DFT results

rhombohedral Ba1 O6 Os1 Rh1 Sr1 in R3 by LAK → volume 13 Å3/atom
monoclinic Cu2 Ga3 Zr2 in P2_1/m, neutral antisite copper on the gallium sublattice (3-fold site), 28 atoms per supercell, pure elements as reference by PBEsol → ΔE_f 1.2 eV
orthorhombic Cl2 I2 Nb1 in Immm, neutral antisite iodine on the chlorine sublattice, simulation box of 40 atoms by HSE06+D3(BJ) → calculated largest gap near E_F 1.827 eV, calculated HOMO-LUMO energy gap ΔE_HL 1.827 eV
tetragonal Au4 Ga3 La1 in P4/mmm by HSE06 → N(E) within ~0.4 eV of E_F 0.372 states/eV per atom
hexagonal Co3 Ir3 Ru1 in P6_3/m, iron on the ruthenium site, 1 in every 4 substituted by PBEsol (remark: doubtful) → total spin moment per cell 16.95 Bohr magnetons
orthorhombic Nb1 O5 V1 in Pnma, germanium on the oxygen site (site 3 of 4), 1 in every 20 substituted by HSEsol → calculated largest gap near E_F 1.436 eV, calculated HOMO-LUMO energy gap ΔE_HL 1.257 eV, total spin moment per cell 2 Bohr magnetons
rhombohedral Ga1 Ge1 Ni2 O6 in R3, indium on the gallium site, 1 in every 4 substituted by PBEsol → energy of substitution 1.1 eV
trigonal Ca2 N2 Sr1 in P-3m1 by PBEsol → static dielectric constant 28
tetragonal As1 Br2 Cl1 Sr3 in P4/mmm, selenium on the bromine site, 1 in every 8 substituted by HSE06 → calculated largest gap near E_F 2.461 eV, calculated HOMO-LUMO energy gap ΔE_HL 0.000 eV
D019 WCo3 in P63/mmc, Zn substituting for Co, 1 in 18 by PBEsol → energy of substitution 0.8 eV
(11-20) trigonal Cl6 In1 Mg1 V1 surface in P312, film 12.6 angstroms in thickness by N12-SX → magnetic moment per atom 0.2 Bohr magnetons per atom
monoclinic Hf3 N4 Ti1 Zr8 in C2/m by PBEsol → volume 17 Å3/atom
MnAu12Cu3 in P4/mmm, neutral Au-on-Cu antisite (site 2 of 2), 32-atom cell by r2SCAN → spin polarization near the Fermi level -6.22 %, total spin moment per cell 9.241 Bohr magnetons, highest spin magnetic moment among all atomic sites 4.460 Bohr magnetons
tetragonal Hf1 N2 O1 Ti1 in I4mm, vanadium on the titanium site, 1 in every 5 substituted by r2SCAN → total spin moment per cell 1 Bohr magnetons, highest spin magnetic moment among all atomic sites 0.881 Bohr magnetons
orthorhombic Al1 Ga1 Te5 in Cmc2_1 by SCAN (remark: doubtful: it includes the strain energy of another functional's geometry) → ΔE_f -0.3 eV atom⁻¹
π-phase Mg3FeAl9Si5, copper on the aluminum site (3-fold site), 1 in every 18 substituted by r2SCAN → lattice constant a 6.575 Å, c-axis length 7.845 Å, ⟨d⟩ from the doped site to its 3 NNs 2.513 Å, atomic volume change ΔΩ/Ω_0 -0.116 %
tetragonal Ga4 Tb1 Ti2 in I4/mmm by PBEsol+DMFT (remark: 4f levels left out) → calculated bandgap energy 0.0 eV
Cd1 F6 Hf1, thin (001)-oriented layer, approx. thickness 8 Å, H instead of the outermost F by PBEsol → thickness between the outermost atoms 8.355 Å, first-neighbor distance from a substitutional site to the film's host atoms 1.863 Å
monoclinic Fe1 S4 V2 in C2/m by TPSS → magnetic moment per atom 0.3 Bohr magnetons per atom
trigonal Al1 As4 Ga3 in P3m1 by HSE06 → calculated largest gap near E_F 1.460 eV, calculated HOMO-LUMO energy gap ΔE_HL 1.460 eV; vs experimental value: Ga0.75Al0.25As (alloy, F-43m): band gap = 1.81 eV (film, 300 K, direct, reflectivity)
(010) monoclinic Cd2 S5 Zn3 surface in Cm, film 3.9 angstroms in thickness by r2SCAN+D3(BJ) → conduction band minimum below the vacuum level 3.4 eV
(100) orthorhombic As1 Bi1 Sr3 surface in Pmmn, film 7.2 angstroms in thickness by r2SCAN+SOC (remark: doubtful: the gap is so narrow that the bands may be crossed or inverted) → calculated lowest direct band-gap energy E_dir 0.078 eV
monoclinic Br2 O2 Pb4 S1 in C2/m by PBEsol → hole eff. mass (directional harmonic avg.) 1.251 m_0, G_H 14.91 GPa, Hill-averaged Young's modulus 38.52 GPa, Poisson's ratio ν_H in the Hill approximation 0.292, polycrystalline P-wave velocity 2.553 km/s
(100) tetragonal B2 Fe2 La3 N3 surface in I4/mmm, film 5.5 angstroms in thickness by PBEsol → electron work function 2.8 eV
cubic Al1 Li2 Pt1 in F-43m by v2-sregTM → calculated bandgap energy 0.0 eV
(010) monoclinic Cd3 Hg1 Se1 Te3 surface in Cm, film 9.1 angstroms in thickness by PBEsol → calculated lowest direct band-gap energy E_dir 1.120 eV
monoclinic Br4 K1 Rb2 Tl1 in P2/m, neutral bromine-site vacancy (next to 2 K, 3 Rb and 1 Tl), simulation box of 32 atoms by LDA → total spin moment per cell 1 Bohr magnetons, highest spin magnetic moment among all atomic sites 0.425 Bohr magnetons
MgHgS2 in Cm, (010) surface, 3.8 Å film by PBEsol → calculated bandgap energy 2.1 eV
tetragonal Ba8 Sb5 Te1 in I-4, neutral nitrogen interstitial defect, 28 atoms per supercell, pure elements as reference by SevenNet-0 (machine-learned potential) → ΔE_f 0.8 eV
(10-10) trigonal Pb5 S4 Se2 Sn1 surface in P-3m1, film 7.3 angstroms in thickness by WC → calculated lowest direct band-gap energy E_dir 0.830 eV
cubic Se1 Sn4 Te3 in Pm-3m by PBEsol → ΔE_f -0.3 eV atom⁻¹
rhombohedral Ag1 Pd3 Se6 in R3 by PBEsol (remark: doubtful) → N(E) within ~0.4 eV of E_F 0.449 states/eV per atom